Simulation summary

According to MACE-MPA-0 (machine-learned potential), In2GaBN4 (P3m1) has an average volume per atom of 12.3 A^3/atom.
At the DFT-PBE level, cubic vanadium carbide shows a density of states N(E) averaged over approximately EF ± 0.2 eV of 0.531 states/eV per atom, a mean Fermi velocity ⟨vF⟩ of 4.890 10⁵ m/s, a shear modulus (VRH average) of 212.3 GPa, a Young's modulus (Voigt–Reuss–Hill average) of 518.2 GPa, an elastic constant C11 of 646.2 GPa and an elastic constant C12 of 140.2 GPa. Experiment gives it a shear modulus of 157 GPa (298 K) and a Young's modulus of 430 GPa (cubic).
According to AM05, MnVP2 (Pmn21) (-2% uniaxial strain along [100]) has a density of states N(E) averaged over approximately EF ± 0.2 eV of 0.796 states/eV per atom, an energy relative to the unstrained structure of 3.353 meV per atom and a σ (uniaxial, tension positive) of -4.061 GPa.
At the SevenNet-l3i5 (machine-learned potential) level, MnPt2Co9 (P-3m1) shows an average volume per atom of 11.6 A^3/atom.
At the DFT (r2SCAN) level, Mo3InTe3 (P63/m) (+3% biaxial strain in the (0001) plane, other dimensions held) shows an energy relative to the unstrained structure of 7.792 meV per atom and a direction-averaged in-plane stress σip (positive for tension) of 1.443 GPa.
According to hybrid DFT (HSE06), a sheet of SbAlSeTe2 has a calculated energy band gap of 0.94 eV.
According to DFT-PBE, NiSnSe (P213) ((111) biaxial strain, ε = -3%) has a density of states N(E) averaged over approximately EF ± 0.4 eV of 0.348 states/eV per atom, an energy relative to the unstrained structure of 17.89 meV per atom and a direction-averaged in-plane stress σip (positive for tension) of -5.252 GPa.
According to DFT-PBE, a sheet of TaMoTe4 (strained +1% along both in-plane axes) has a density of states N(E) averaged over approximately EF ± 0.2 eV of 0.733 states/eV per atom, an energy relative to the unstrained structure of 1.279 meV per atom and an average in-plane stress (tensile positive) of 0.692 N/m.
At the DFT-PBEsol level, zincblende aluminum phosphide shows a static k value of 10.4. In the lab, it shows a static permittivity of 9.8 (zincblende, 298 K).
According to PET-OMat-S (machine-learned potential), Pb4S2SeTe (Cmmm) (uniaxial [010] strain of -1%) has an energy relative to the unstrained structure of 1.095 meV per atom and a σ (uniaxial, tension positive) of -1.169 GPa.
According to TPSS, Ba3NiTa2O9 (P-3m1) (remark: doubtful: it includes the strain energy of another functional's geometry) has a formation enthalpy of -2.80 eV/atom.
At the RPBE level, a sheet of VSnSe3S shows a total magnetic moment per atom of 0.15 μ_B/atom.